Calculations on hydrogen interstitial defect in a-In-Ga-O, In/Ga = 3/1 (S4 (180-atom structural model)) with HSE06 + transition-state theory with r2SCAN prefactors (remark: a learned potential made the glass; the activation energy is too high, to judge by measurements) yield an activation energy of the defect's diffusivity (charge +1, 100 to 400 °C) of 0.96 eV and a log10 of the diffusivity's Arrhenius prefactor in cm²/s (charge +1, 100 to 400 °C) of -2.2.
With RPBE-D3(0) on r2SCAN+rVV10 geometries, we obtain for one Cl atom on suspended graphene with a hexagonal hexavacancy whose 6 edge carbons are substituted with N (remark: barely checked against measurements) a binding energy (at its deepest site, against the free atom, positive if bound) of 0.56 eV and an energy relative to ½ Cl2 (at its deepest site) of 0.74 eV.
With HSE06 on r2SCAN geometries, we obtain for an H atom (neighbours Ga at 1.55 Å (which has 3 O); nearest O at 2.79 and 2.84 Å) at an O vacancy holding one H (charge -1; as H on metal; the missing O was bonded to 1 In, 1 Ga and 2 Zn; nearest metals Ga at 1.9 Å, Zn at 2.4 Å, Zn at 2.5 Å, In at 2.9 Å and Ga at 3.4 Å) in melt-quenched amorphous InGaZnO₄ (quench rate 270 K/ps) (remark: such values missed their lab check, which had only other elements; a learned potential made the glass; it may ionize in a larger cell; metals trap two of the electrons, and in HSE06 such forms are almost never as stable as charge +1) a quadrupole coupling C_Q of ²H of 0.080 MHz and a field-gradient asymmetry η of 0.01.
With r2SCAN, we obtain for an O atom (bonded to 1 In, 2 Ga and 1 Zn; 2.68 Å from the defect) at interstitial H (charge -1; as a hydroxyl; nearest metals Ga at 2.7 Å, Zn at 2.7 Å, In at 2.9 Å, In at 2.9 Å and In at 3.1 Å) in a-In–Ga–Zn–O with cation ratio In:Ga:Zn = 2:2:1 (remark: such values missed their lab check; a learned potential made the glass; metals trap two of the electrons, and in HSE06 such forms are almost never as stable as charge +1) a quadrupole coupling C_Q of ¹⁷O of 2.35 MHz and a field-gradient asymmetry η of 0.59.
With scalar-relativistic PBE0, we obtain for a single gas-phase pair of neutral Ar and Ca atoms (lowest electronic state found, relative to the separated-atom limit) (remark: not checked against measurements) an interaction energy (0.2 Å apart) of 7095.0 eV, an interaction energy (0.25 Å apart) of 4561.7 eV, an interaction energy (0.3 Å apart) of 3070.8 eV, an interaction energy (0.35 Å apart) of 2107.3 eV, an interaction energy (0.4 Å apart) of 1499.0 eV and an interaction energy (0.45 Å apart) of 1103.7 eV.
With CCSD(T)//ωB97X-D3(BJ), we obtain for the gas-phase dissociative ionization e⁻ + GaMe(OAc) → GaMe + OAc⁺ (rearranged) + 2 e⁻ (remark: not checked against measurements) a thermochemical threshold energy at 0 K of 10.80 eV.
Calculations on the reaction C5H7O2* + H2O → Hacac + OH* at a full inhibitor layer of acetylacetone (enol) (bound by Hacac → C5H7O2* + ½ H2; 2.5 per nm²) on bare ruthenium(0001) (1.57 nm² surface unit cell) with optB88-vdW//r2SCAN+rVV10 (remark: r2SCAN+rVV10 missed its lab check on layers' densities and losses) yield a reaction energy (from the separated reactants to the adsorbed products) of -0.32 eV, a reaction energy (from the separated reactants to the separated products) of 0.81 eV and a desorption energy of the gaseous product of 1.13 eV.
Calculations on an In atom (bonded to 5 O; 2.93 Å from the defect) at interstitial H (charge +1; as a hydroxyl; nearest metals Zn at 2.4 Å, Zn at 2.4 Å, In at 2.5 Å, Zn at 2.8 Å and In at 2.9 Å) in amorphous In-Ga-Zn oxide (In:Ga:Zn = 5:1:6) with r2SCAN (remark: not checked against measurements; a learned potential made the glass; without the cell's charged background, about 0.2 eV higher per unit of positive charge; with the core hole its sign may differ) yield an initial-state In 1s binding-energy shift (relative to its element's mean in the defect-free film) of 0.38 eV and an initial-state In 1s binding-energy shift (relative to the same atom without the defect) of 0.09 eV.
Calculations on a surface Si atom (bonded to H, 2 Si and 4 Ti; level with the adsorbate-free surface's top heavy atom) beside reacted GeH4 (split into GeH3 (on Si and Ti) and H (on Si and Ti)) on bare C54-TiSi2(001) (coverage 0.64 per nm²) with r2SCAN ΔSCF on r2SCAN+rVV10 geometries (remark: its lab check passed, but had no case like this; the thin slab distorts; the surface is metastable, as it has a lower form; other products may be lower) yield a core-level Si 2p3/2 binding energy (from the Fermi level, calibrated to one measured line) of 99.49 eV, a core-level Si 2p3/2 binding-energy shift (relative to the substrate's own line) of 0.51 eV, an initial-state part of the Si 2p3/2 shift (relative to the substrate's own line) of 0.59 eV and a final-state (screening) part of the Si 2p3/2 shift (relative to the substrate's own line) of -0.08 eV.
Calculations on gaseous PdCp(OH)⁻ (doublet, anion of: (cyclopentadienyl)(hydroxo)palladium) with ωB97X-D3(BJ) yield a Hirshfeld charge on the Pd atom of 0.40 e, a Hirshfeld charge on the cyclopentadienyl ligand of -0.83 e, a Hirshfeld charge on the hydroxo ligand of -0.56 e, a Hirshfeld spin population on the Pd atom of 0.74, a Hirshfeld spin population on the cyclopentadienyl ligand of 0.17 and a Hirshfeld spin population on the hydroxo ligand of 0.10.
Calculations on a Ga atom (bonded to 4 O; 2.52 Å from the defect) at interstitial H (charge -1; as a hydroxyl; nearest metals Zn at 2.4 Å, Ga at 2.5 Å, Zn at 2.6 Å, Ga at 2.7 Å and Zn at 2.7 Å) in a-In–Ga–Zn–O with cation ratio In:Ga:Zn = 1:2:1 with HSE06 on r2SCAN geometries (remark: such values missed their lab check; a learned potential made the glass; it may ionize in a larger cell; metals trap two of the electrons, and in HSE06 such forms are almost never as stable as charge +1) yield a quadrupole coupling C_Q of ⁷¹Ga of 21.5 MHz.
Calculations on a freestanding Hf₀.₅Zr₀.₅O₂ membrane with (1̄11) faces and 2 cation layers, derived from the monoclinic P21/c polymorph (Hf planes alternating with Zr planes, H₂O coverage: 4 per 44 Å² cell on each face) with HSE06 on r2SCAN+rVV10 geometries (remark: not checked against measurements; some molecules are loosely bound and turn easily; sensitive to the arrangement of H; the k-mesh can miss a band edge) yield an ionisation energy (mean of both faces) of 6.27 eV, an electron affinity (mean of both faces) of 0.72 eV and a calculated band gap (counting any surface states) of 5.55 eV.
Calculations on tricarbonyl(trimethylenemethane)ruthenium adsorbed on a full inhibitor layer of acetic acid (bound by AcOH + OH* → C2H3O2* + H2O; 3.4 per nm²) on amorphous SiO2 with 4.1 OH per nm² (1.45 nm² cell, gas at 10 Pa) with transition-state theory on optB88-vdW//r2SCAN+rVV10 (remark: not checked against measurements; one patch of a glass that a learned potential made; the slab has a lower form; with estimated vibrations) yield a log10 of the equilibrium fractional coverage by the intact molecule, ignoring reactions (250 °C) of -6.8.
With PBEsol ΔSCF on r2SCAN+rVV10 geometries, we obtain for a C atom (in C2H5O; bonded to 2 H, O and C) of reacted EtOH (split into C2H5O (on Hf) and H (on O)) on pristine monoclinic HfO₂(001) (coverage = 0.95/nm2) (remark: its lab check passed, but had no case like this; the surface is metastable, as it has a lower form; other products may be lower) a core-level C 1s binding energy (from the vacuum level of the adsorbate-free surface, calibrated to one measured line) of 291.76 eV.
With transition-state theory on optB88-vdW//r2SCAN+rVV10 (no better than guessing on published processes), we obtain for the initial uptake of bis(cyclopentadienyl)ruthenium with no inhibitor on bare C54-TiSi₂(001) surface relative to amorphous SiO₂ (OH density 4.1 nm⁻²) (10 Pa precursor partial pressure) (remark: r2SCAN+rVV10 missed its lab check on sticking probabilities; first steps on ideal surfaces, not a film's selectivity; one patch of a glass that a learned potential made; the slab has a lower form; this approach missed its lab check on selectivity; uptake on TiSi2(001) may be too high) a log10 of the uptake rate on TiSi2(001) over that on SiO2 (150 °C) of 14.4, a log10 of the uptake rate on TiSi2(001) over that on SiO2 (250 °C) of 11.6 and a log10 of the uptake rate on TiSi2(001) over that on SiO2 (350 °C) of 9.7.
Calculations on the reaction Rh(acac)3* + H* → Rh(acac)2* + Hacac* on Al/Rh-terminated RhAl(110) (Hacac: acetylacetone (enol), acac: acetylacetonate) with harmonic transition-state theory on optB88-vdW//rev-vdW-DF2 (remark: the same calculation in rev-vdW-DF2 missed its lab check on barriers; a lower path, on which other bonds change too, may exist; only an estimate, as no saddle converged) yield a log10 of the forward rate constant in s⁻¹ (200 °C, per site at unit coverages) of 6.3, a log10 of the forward rate constant in s⁻¹ (300 °C, per site at unit coverages) of 7.6, a log10 of the forward rate constant in s⁻¹ (400 °C, per site at unit coverages) of 8.5 and a log10 of the backward rate constant in s⁻¹ (300 °C, per site at unit coverages) of -3.3.
With r2SCAN, we obtain for a Zn atom (bonded to 4 O; 3.97 Å from the defect) at interstitial H (charge -1; as a hydroxyl; nearest metals Ga at 2.3 Å, Zn at 2.3 Å, Zn at 2.4 Å, Zn at 2.6 Å and Zn at 2.7 Å) in amorphous Ga-Zn-O with Ga:Zn = 1:2 (remark: not checked against measurements; a learned potential made the glass; metals trap two of the electrons, and in HSE06 such forms are almost never as stable as charge +1; includes a lasting rearrangement of the glass; without the cell's charged background, about 0.2 eV higher per unit of positive charge; with the core hole its sign may differ) an initial-state Zn 1s binding-energy shift (relative to its element's mean in the defect-free film) of -0.08 eV and an initial-state Zn 1s binding-energy shift (relative to the same atom without the defect) of -0.42 eV.
With transition-state theory on r2SCAN+rVV10, we obtain for Hf(NO3)4 adsorbed on amorphous Si₃N₄ with surface densities of 4.3 NH₂ and 4.3 NH per nm² (1.16 nm² slab cell, gas phase at 10 Pa) (remark: not checked against measurements; one patch of a glass that a learned potential made; the slab has a lower form) a log10 of the equilibrium fractional coverage by the intact molecule, ignoring reactions (250 °C) of 0.0.
With r2SCAN, we obtain for the B-containing (110) twin boundary of NiSi (structure type MnP, B in interstitial positions) (with 1.47 solute atoms per square nanometre) a shortest B-Si distance of 1.96 Å, a shortest B-Ni distance of 1.99 Å, a Bader charge of the B solute of -1.43 e and an expansion normal to the boundary, relative to the clean one of 0.13 Å.
With ωB97M-V//ωB97X-D3(BJ), we obtain for gaseous BMe2(StBu) (name: (tert-butanethiolato)dimethylborane) a change in the cation's energy on relaxing from the neutral's geometry of -0.53 eV.
With DD-r2SCAN, we obtain for interstitial C in α-Al2O3 (space group R-3c) (net spin 0 μB at charge 0 and 1 μB at charge -1) (remark: a lower electronic state was found; such values missed their lab check) a vertical emission energy if radiative (electron capture at charge 0) of 2.45 eV, a vertical photoionization energy (electron release from charge -1) of 6.09 eV, a vertical emission energy if radiative (hole capture at charge -1) of 4.06 eV and a vertical photoionization energy (hole release from charge 0) of 7.70 eV.
With r2SCAN + transition-state theory with r2SCAN vibrations, we obtain for Hf₂Si (space group I4/mcm) (stoichiometric composition) (remark: this method missed its lab check on diffusion in compounds; a lower path may exist) a Arrhenius activation energy at 300 °C of the net-transport (not tracer) diffusivity of Hf (in the basal plane) of 5.98 eV, a log10 of the net-transport (not tracer) diffusivity of Hf in cm²/s at 100 °C (in the basal plane) of -81.0, a log10 of the net-transport (not tracer) diffusivity of Hf in cm²/s at 300 °C (in the basal plane) of -52.8, a log10 of the net-transport (not tracer) diffusivity of Hf in cm²/s at 400 °C (in the basal plane) of -45.0, a prefactor of the net-transport (not tracer) diffusivity of Hf (in the basal plane) of 0.6 cm²/s and an activation volume of the net-transport (not tracer) diffusivity of Hf (in the basal plane) of 1.19 atomic volumes.
Calculations on MoOCl₄ on Mo/N-terminated β-Mo₂N(001) with RPBE//rev-vdW-DF2 (remark: the same calculation in rev-vdW-DF2 missed its lab check; some starts fell apart, so it may be short-lived) yield an adsorption energy (negative if bound) of -4.34 eV and a formation energy (against Mo(s), HCl(g), H2O(g) and H2(g)) of -5.02 eV.
Calculations on the unimolecular decomposition of CF₃O(g) to CF₃(g) and O(g) (parent molecule: trifluoromethoxy radical) with PBE0-D3(BJ)//ωB97X-D3(BJ) (remark: not checked against measurements) yield a bond dissociation energy at 0 K of 4.17 eV.
With r2SCAN, we obtain for calcium at the gallium position (Ca_Ga) in monoclinic Ga₂O₃ (q = -1 defect at the Ga(oct) position) an on-site force constant of Ca (softest direction) of 10.7 eV/Å², an on-site force constant of Ca (intermediate direction) of 16.4 eV/Å² and an on-site force constant of Ca (stiffest direction) of 17.8 eV/Å².
With CCSD(T)//ωB97X-D3(BJ), we obtain for I⁻ production by DEA to gas-phase SnH₂I₂ with SnH₂I as the neutral fragment (remark: not checked against measurements) a thermochemical threshold energy at 0 K of -0.32 eV.
With r2SCAN, we obtain for polar orthorhombic (Pca21) ZrO2 with Gd on 6.25% of the cation sites and compensating vacancies on 1.56% of the O sites ((111) film at 0% biaxial strain, one quasi-random Zr30Gd2O63 cell, single domain, axis 1 the long one and 3 along the polarization as counted from fluorite) (remark: not checked against measurements) an elastic constant C44 of 74 GPa, an elastic constant C55 of 71 GPa and an elastic constant C66 of 106 GPa.
With ωB97M-V/C-PCM//B3LYP-D4, we obtain for P–O scission by HF(aq) in PO(OH)₂-OPO(OH)₂ (PSG cluster model) (associative attack at 1 molar etchant, with 3 more water molecules included explicitly) (remark: this method missed its lab check) a Gibbs energy barrier at 25 °C (largest rise from the reactants or any minimum reached first) of 78.4 kJ/mol and a log10 of the Eyring rate per bond in s⁻¹ (25 °C, 1 mol/L of etchant) of -0.9.
Calculations on an H atom (of a hydroxyl; nearest O at 0.973 and 2.40 Å; its O has Zn at 2.02 Å (which has 4 O), Zn at 2.08 Å (4 O), Zn at 2.15 Å (4 O)) at interstitial H (charge -1; as a hydroxyl; nearest metals Zn at 2.4 Å, Zn at 2.4 Å, Zn at 2.4 Å, Ga at 2.9 Å and Zn at 2.9 Å) in amorphous Ga-Zn-O with Ga:Zn = 1:5 with LAK on r2SCAN geometries (remark: such values missed their lab check, which had only other elements; a learned potential made the glass; metals trap two of the electrons, and in HSE06 such forms are almost never as stable as charge +1) yield a quadrupole coupling C_Q of ²H of 0.279 MHz and a field-gradient asymmetry η of 0.00.
Calculations on interstitial carbon paired with a substitutional sulfur dopant (Cᵢ–S_Si) in c-Si (charge +1, spin 1/2, about Cs symmetry, nucleus: Si with 1 S at 2.26 Å and 3 Si at 2.32 to 2.38 Å, 3.25 Å from the atom with the most spin, mean of 2 alike) with PBEsol on HSE06 geometries (remark: another electronic state than HSE06's) yield a net spin on the atom (in its Voronoi cell) of 0.013 electrons.
With r2SCAN+rVV10, we obtain for initially bare GaN(10-10), after adsorbing 12.2 F per nm² (0.99 nm² cell) (remark: a rebuilt layer, which a real surface needn't reach; from a provisional projection) a mean ICOHP of the intact back bonds to N before the modification (surface Ga bonded to 1 F of the added atoms) of -5.90 eV and a mean ICOHP of the intact back bonds to N after the modification (surface Ga bonded to 1 F of the added atoms) of -6.27 eV.
With ωB97X-D3(BJ), we obtain for the transition state of the gas-phase ligand exchange Rh(acac)(cod) + Si2H6 → RhH(cod) + CH3C(O)CHC(CH3)OSiH2SiH3 (singlet path; acac: acetylacetonate, cod: 1,5-cyclooctadiene) a magnitude of the imaginary frequency of 120 cm-1, a Rh-Si distance (additional bond between the two reactants) of 2.77 Å, a Rh-Si Mayer bond order (additional bond between the two reactants) of 0.22 and a total Hirshfeld charge on the first reactant's atoms of 0.15 e.